Q: What does Boltzmann equation in r2SCAN+D4 give for Tm2ZnO2Cl4 (P-3m1) (temperature: 300)?
A: The isotropic average of the lattice thermal conductivity tensor at 300 K (Boltzmann transport, r2SCAN meta-GGA) is 5.26 W/mK, the average frequency-normalised phonon broadening at 300 K from r2SCAN including dispersion interactions is 6.6 % and the proportion of κ_L due to wave-like phonon tunnelling at 300 K (Boltzmann equation, r2SCAN) is 3.00 %.

Q: What does the study of a defect (r2SCAN, against HSE06's band edges) give for Mg on Al's site in GaAlP2 (Cm)?
A: The ΔE_f of the defect at midgap under optimal growth conditions for its formation is 0.36 eV.

Q: What does r2SCAN give for hexagonal C1 Os7 V2 (No. 187) (remark: the magnetic order is undecided)?
A: The maximum local magnetic moment is 1.14 μB, the net magnetization is 0.00 T, the magnitude of the spin polarization at the Fermi level is 0.00 % and the energy gain of the FM state over the most stable alternative spin configuration is -1 meV per magnetic atom.

Q: What does r2SCAN give for orthorhombic Mg3 O12 Sr1 Tl1 V3 (No. 74)?
A: The formation energy from the elements is -2.7 eV atom⁻¹.